Calculated properties

DFT-r2SCAN gives a (111)-oriented cubic Co3Fe surface (Fm-3m, no. 225) an E_surf of 2.63 J/m².
r2SCAN+U+rVV10 predicts that trigonal ZrMnPbO5 (P3m1, no. 156) has a heat of formation of -2.39 eV per atom.